Simulation summary

Calculations on the (100) surface plane of cubic Zn2CoTa in #225 with r2SCAN (remark: perhaps lowered by a distortion) yield a specific surface energy of 2.0 J/m2.